| compound | space group | case | functional | remark | result |
|---|---|---|---|---|---|
| ferroelectric orthorhombic hafnia | - | silicon on the hafnium site complexed with yttrium on the hafnium site (Si_Hf–Y_Hf), charge 0, spin 1/2, about C1 symmetry, nucleus: Hf with 7 O at 2.08 to 2.34 Å, 3.38 Å from the atom with the most spin | HSE06 | a lower, rearranged state exists; the electron may be partly the host's own | spin density integrated over the atom's Voronoi cell -0.003 electrons; d-projected spin magnetization within the atom's PAW sphere -0.003 electrons |
| diamond cubic Si | Fd-3m | Au on Si's site next to interstitial vanadium (V, which isn't a vacancy), charge -1, spin 3/2, about C3v symmetry, nucleus: Si with 4 Si at 2.34 to 2.36 Å, 5.97 Å from the atom with the most spin, mean of 3 alike | PBEsol on HSE06 geometries | sensitive to the k-mesh | spin density integrated over the atom's Voronoi cell 0.016 electrons |
| zinc-blende gallium(III) arsenide | F-43m | tantalum on the gallium site (Ta_Ga), charge 0, spin 1, about Td symmetry, nucleus: Ga with 4 As at 2.45 Å, 8.03 Å from the atom with the most spin, mean of 12 alike | DD-PBE0 on HSE06 geometries | - | spin density integrated over the atom's Voronoi cell 0.002 electrons |
| 4H-silicon carbide | - | palladium on the silicon site (Pd_Si), 4H polytype, charge -2, spin 1, on the hexagonal site of Si, about C3v symmetry, nucleus: Si with 4 C at 1.80 to 1.90 Å, 3.08 Å from the atom with the most spin, mean of 3 alike | DD-PBE0 on HSE06 geometries | the ground state is unsure | spin density integrated over the atom's Voronoi cell 0.010 electrons |
| ordered Hf0.5Zr0.5O2 | Pc | yttrium on the zirconium site (Y_Zr), polar orthorhombic phase, Hf and Zr in alternate (001) planes, charge 0, spin 1/2, about C1 symmetry, nucleus: Y with 7 O at 2.15 to 2.38 Å, part of the defect, 2.38 Å from the atom with the most spin | DD-PBE0 on HSE06 geometries | a lower, rearranged state exists | spin density integrated over the atom's Voronoi cell -0.002 electrons |